DFT results

According to r²SCAN, a W substitutional on Al (W_{Al}) in zinc-blende AlP (#216) (remark: the spin is unsure) has an unpaired-electron count n_unp at a net charge of +2 of 1, an unpaired-electron count n_unp at a net charge of +1 of 2, a local magnetic moment on the W atom in charge state +2, within its PAW sphere of 0.82 μ_B and a local magnetic moment on the W atom in charge state +1, within its PAW sphere of 1.54 μ_B.
At the a mean-field microkinetic model on optB88-vdW//rev-vdW-DF2 (worse than guessing on published processes) level, Ir thermal ALD on Ir(211) with IrF6 as the precursor and CH3OH as the co-reactant (doses: 10 Pa for 2 s then 100 Pa for 10 s, with 5 s purges) (remark: this model missed its lab check; every site acts as a step edge in the model; etching, with solid C favoured; that may be false, as this functional puts deposition too far uphill) shows a net growth per cycle (GPC) of Ir at 400 °C of -40000 atoms/nm².
According to r²SCAN + a Boltzmann size-effect model, C14 Laves phase Cu3Mg2Si ((11-20) top surface, current in that plane and perpendicular to [0001], single crystal with fully diffuse surfaces) (remark: not checked against measurements; its bulk resistivity comes from a calculation that missed its lab check) has a 295 K resistivity of a 5 nm-thick film of 31.7 μΩ cm, a 295 K resistivity of a 10 nm-thick film of 21.3 μΩ cm and a 295 K resistivity of a 20 nm-thick film of 15.5 μΩ cm.
At the r²SCAN+rVV10 level, trimethylindium (TMI) on pristine InP(110) (coverage 0.68 per nm², intact) (remark: partly dissociated, with a bond stretched by over 18%; at best metastable, as a reacted form is lower in r2SCAN+rVV10) shows a shortest bond from adsorbate In to surface P of 2.61 Å, a shortest bond from adsorbate C to surface In of 2.24 Å and a largest Δr(In–C) upon adsorption of 0.487 Å.